Calculated properties

Calculations on Sr3Hf2NbO9 in P4/mmm with SevenNet-0 (machine-learned potential) yield a G_H of 79.19 GPa, a Hill Young's modulus E_H of 204.6 GPa, an elastic tensor component C11 of 313.2 GPa, an elastic tensor component C12 of 84.93 GPa, an elastic tensor component C13 of 90.47 GPa and an elastic tensor component C33 of 316.6 GPa.
With SevenNet-l3i5 (machine-learned potential), we obtain for the tungsten ruthenium iridium oxide WRuIr2O8 in Pmmm, no. 47 a G_H of 80.80 GPa and a Hill Young's modulus E_H of 217.6 GPa.
Calculations on the scandium aluminum oxide ScAl3O6 in R3, no. 146 with MACE-MPA-0+D3(BJ) (machine-learned potential) yield a G_H of 116.8 GPa, a Hill Young's modulus E_H of 296.0 GPa, an elastic tensor component C11 of 406.3 GPa, an elastic tensor component C12 of 165.6 GPa, an elastic tensor component C13 of 114.0 GPa and an elastic tensor component C33 of 330.2 GPa.
Calculations on Sr3O2S in P-3m1, no. 164 with MACE-MPA-0 (machine-learned potential) yield a G_H of 38.55 GPa, a Hill Young's modulus E_H of 96.57 GPa, an elastic tensor component C11 of 113.0 GPa, an elastic tensor component C12 of 42.48 GPa, an elastic tensor component C13 of 39.58 GPa and an elastic tensor component C33 of 116.4 GPa.
With r2SCAN meta-GGA, we obtain for the lanthanum scandium nitride LaSc2N3 in P-3m1, no. 164 a G_H of 109.2 GPa, a Hill Young's modulus E_H of 269.8 GPa, an elastic tensor component C11 of 295.1 GPa, an elastic tensor component C12 of 99.71 GPa and an elastic tensor component C13 of 92.68 GPa.
With SevenNet-0 (machine-learned potential), we obtain for Sn2PbSiO8 in P2 a G_H of 61.23 GPa, a Hill Young's modulus E_H of 164.7 GPa, a Poisson's ratio (Hill) of 0.345, a longitudinal acoustic velocity (polycrystalline average) of 6.016 km/s, an aggregate shear-wave velocity V_S of 2.925 km/s and a Θ_D (elastic) of 432.1 K.
With DFT-LDA, we obtain for Ga3As2Sb in I-4m2, no. 119 a G_H of 40.22 GPa, a Hill Young's modulus E_H of 100.2 GPa, an elastic tensor component C11 of 126.2 GPa, an elastic tensor component C12 of 24.89 GPa, an elastic tensor component C13 of 46.69 GPa and an elastic tensor component C33 of 102.6 GPa.
With MACE-MPA-0 (machine-learned potential), we obtain for Ir8GeSi7 in Cm, no. 8 a G_H of 89.90 GPa, a Hill Young's modulus E_H of 233.4 GPa, a Poisson's ratio (Hill) of 0.298, a longitudinal acoustic velocity (polycrystalline average) of 4.937 km/s, an aggregate shear-wave velocity V_S of 2.647 km/s and a Θ_D (elastic) of 359.9 K.